Calculated properties

[r²SCAN] spinel zinc indium sulfide: hole polaron binding energy (Fröhlich model) = 69 meV, Fröhlich polaron binding energy Ep (electron) = 22 meV
[r²SCAN] barium zincate (BaZnO₂) [P3₁21]: hole polaron binding energy (Fröhlich model) = 284 meV, Fröhlich polaron binding energy Ep (electron) = 97 meV
[r²SCAN] lithium niobite (LiNbO₂) [R3m]: hole polaron binding energy (Fröhlich model) = 50 meV, Fröhlich polaron binding energy Ep (electron) = 115 meV
[r²SCAN] InAl7N8 [Cm]: hole polaron binding energy (Fröhlich model) = 213 meV, Fröhlich polaron binding energy Ep (electron) = 70 meV
[r²SCAN] 1T-hafnium disulfide: hole polaron binding energy (Fröhlich model) = 67 meV, Fröhlich polaron binding energy Ep (electron) = 54 meV
[r²SCAN] β-SrCN2 [R-3m]: hole polaron binding energy (Fröhlich model) = 180 meV, Fröhlich polaron binding energy Ep (electron) = 125 meV
[r²SCAN] Al₄SiC₄ [P6₃mc]: hole polaron binding energy (Fröhlich model) = 151 meV, Fröhlich polaron binding energy Ep (electron) = 48 meV
[r²SCAN] ZnAl2Te2Se2 [C2]: hole polaron binding energy (Fröhlich model) = 24 meV, Fröhlich polaron binding energy Ep (electron) = 14 meV
[r²SCAN] hexagonal delafossite copper scandium oxide: hole polaron binding energy (Fröhlich model) = 235 meV, Fröhlich polaron binding energy Ep (electron) = 97 meV
[r²SCAN] β-barium orthotitanate: hole polaron binding energy (Fröhlich model) = 284 meV, Fröhlich polaron binding energy Ep (electron) = 169 meV
[r²SCAN] Ge4Se3S [P-1]: hole polaron binding energy (Fröhlich model) = 20 meV, Fröhlich polaron binding energy Ep (electron) = 12 meV
[r²SCAN] BaCaGa₄O₈ [Imm2]: hole polaron binding energy (Fröhlich model) = 302 meV, Fröhlich polaron binding energy Ep (electron) = 112 meV